## La2Y2Sc3AlO12 in P-4
PBE+rVV10L results
remark: doubtful: it includes the strain energy of another functional's geometry
mixing energy relative to LaYAl<sub>2</sub>O<sub>6</sub> and LaYSc<sub>2</sub>O<sub>6</sub> in the I-42m structure: 9.697 meV per atom